Relaxed structures from a DFT study of Cu on Ta's site in TaC (Fm-3m)

They can include metastable forms and reference structures, such as a clean host or a free molecule. Learned potentials proposed many of the starting structures, and made any amorphous part.

A periodic cell (C64CuTa63), relaxed in PBEsol:
128
Lattice="0 8.8778 8.8778 8.8778 0 8.8778 8.8778 8.8778 0" pbc="T T T"
Cu 0.211 0.215 0.212
C 2.214 2.218 2.216
Ta 4.435 2.22 2.218
C 4.436 4.439 2.215
C 6.655 6.659 2.215
Ta 11.078 8.876 2.202
C 8.869 8.872 2.253
Ta 2.216 2.22 4.437
C 4.436 2.217 4.437
C 2.213 4.439 4.437
Ta 4.436 4.44 4.438
C 6.657 4.439 4.437
Ta 8.872 4.441 4.44
C 4.435 6.66 4.437
Ta 6.657 6.661 4.436
C 8.874 6.661 4.431
Ta 11.091 6.658 4.436
Ta 4.438 8.876 4.439
C 6.657 8.878 4.431
C 11.092 8.878 4.433
Ta 13.319 8.876 4.443
C 8.874 11.096 4.433
Ta 8.872 8.876 4.471
C 6.655 2.217 6.657
C 4.435 4.439 6.658
Ta 6.657 4.438 6.659
C 8.874 4.433 6.659
Ta 11.091 4.438 6.656
C 2.213 6.659 6.657
Ta 4.435 6.661 6.659
C 6.654 6.658 6.656
Ta 8.875 6.66 6.658
C 11.094 6.658 6.656
Ta 13.31 6.66 6.658
C 4.429 8.878 6.659
Ta 6.657 8.879 6.658
C 8.874 8.878 6.669
Ta 11.093 8.879 6.656
C 13.317 8.877 6.661
Ta 15.564 8.876 6.688
C 6.654 11.097 6.656
Ta 8.875 11.097 6.656
C 11.094 11.098 6.657
Ta 13.312 11.094 6.657
Ta 6.656 13.314 6.658
C 8.873 13.321 6.661
Ta 11.091 13.316 6.657
Ta 11.078 2.204 8.874
C 8.869 2.255 8.87
Ta 4.438 4.441 8.874
C 6.657 4.433 8.876
C 11.092 4.435 8.876
Ta 13.319 4.445 8.874
Ta 8.872 4.474 8.874
C 4.429 6.661 8.876
Ta 6.656 6.66 8.877
C 8.874 6.671 8.876
Ta 11.093 6.658 8.876
C 13.317 6.663 8.875
Ta 15.564 6.689 8.874
C 2.251 8.872 8.87
Ta 4.47 8.876 8.874
C 6.667 8.878 8.876
Ta 8.87 8.874 8.872
C 11.076 8.878 8.876
Ta 13.281 8.874 8.873
C 15.523 8.873 8.871
C 4.431 11.096 8.876
Ta 6.655 11.097 8.876
C 8.875 11.08 8.876
Ta 11.094 11.098 8.876
C 13.317 11.093 8.875
Ta 15.553 11.064 8.874
C 6.659 13.321 8.875
Ta 8.871 13.285 8.873
C 11.09 13.32 8.875
C 8.869 15.527 8.871
Ta 11.06 15.557 8.874
Ta 6.654 4.438 11.092
C 8.874 4.435 11.094
Ta 11.094 4.439 11.096
Ta 4.434 6.658 11.092
C 6.654 6.658 11.095
Ta 8.875 6.658 11.095
C 11.094 6.659 11.096
Ta 13.312 6.659 11.092
C 4.431 8.878 11.094
Ta 6.655 8.879 11.095
C 8.874 8.878 11.078
Ta 11.094 8.878 11.096
C 13.317 8.877 11.091
Ta 15.554 8.876 11.061
C 6.655 11.098 11.096
Ta 8.874 11.098 11.096
C 11.093 11.097 11.095
Ta 13.312 11.096 11.094
C 15.534 11.095 11.093
Ta 17.75 11.082 11.08
Ta 6.655 13.316 11.092
C 8.874 13.321 11.091
Ta 11.092 13.316 11.094
C 13.312 13.316 11.092
C 11.091 15.537 11.093
Ta 8.873 15.557 11.061
Ta 6.656 6.66 13.312
C 8.873 6.663 13.319
Ta 11.091 6.659 13.314
C 6.659 8.877 13.319
Ta 8.871 8.875 13.283
C 11.09 8.877 13.319
Ta 6.655 11.094 13.314
C 8.874 11.093 13.319
Ta 11.092 11.096 13.314
C 13.312 11.094 13.314
Ta 15.532 11.094 13.314
C 11.09 13.316 13.314
Ta 13.313 13.317 13.315
C 15.534 13.317 13.315
Ta 17.75 13.323 13.32
C 13.313 15.538 13.315
C 8.869 8.873 15.525
C 11.091 11.095 15.535
Ta 13.312 11.094 15.534
C 13.313 13.317 15.536
C 15.532 15.536 15.534
Ta 11.06 8.876 15.555
Ta 8.873 11.063 15.555
Ta 17.75 15.568 15.565
